Q: What does DFT (PBEsol) give for a neutral Sn vacancy in Mg4Ag3Sn in R-3m (32-atom cell)?
A: The electronic DOS in a window of about ±0.4 eV centered on the Fermi energy is 0.305 states/eV per atom.

Q: What does DFT (r2SCAN) give for Li_Sn in rock-salt SnSe (1-in-16 replacement) (remark: doubtful)?
A: The energy of substitution is -1.7 eV.